Computed values

Compound	Symmetry	Case	Theory	Remark	Result
4H-SiC	P63mc	W on Si's site, 4H polytype, charge 0, spin 1, on the quasi-cubic site of Si, about C3v symmetry, nucleus: C with 3 Si at 1.87 to 1.88 Å and 1 W at 2.07 Å, 2.07 Å from the atom with the most spin	r²SCAN on HSE06 geometries	in a test radical the isotropic part was over 25% off the all-electron value	¹³C isotropic hyperfine parameter a_iso -10.9 MHz; ¹³C anisotropic hyperfine parameter b (A∥ = a + 2b) -0.17 MHz
C	Fd-3m	Mg on C's site, charge +1, spin 3/2, about Td symmetry, nucleus: C with 4 C at 1.52 to 1.55 Å, 2.31 Å from the atom with the most spin, mean of 12 alike	r²SCAN on HSE06 geometries	in a test radical the isotropic part was over 25% off the all-electron value	¹³C isotropic hyperfine parameter a_iso 10.0 MHz; ¹³C anisotropic hyperfine parameter b (A∥ = a + 2b) 2.00 MHz
monoclinic HfZrO4	Pc, #7	H-C pair (H_i–C_O), polar orthorhombic phase, Hf and Zr in alternate (001) planes, charge 0, spin 1/2, on the O site with 2 Hf and 1 Zr at a mean 2.11 Å, about C1 symmetry, nucleus: C with 1 H at 1.10 Å, 2 Hf at 2.15 to 2.29 Å and 1 Zr at 2.30 Å, part of the defect and with the most spin	DD-PBE0 on HSE06 geometries	this charge is never the stable one	¹³C isotropic hyperfine parameter a_iso 38.4 MHz; ¹³C anisotropic hyperfine parameter b (A∥ = a + 2b) 62.1 MHz; spin density integrated over the atom's Voronoi cell 0.649 electrons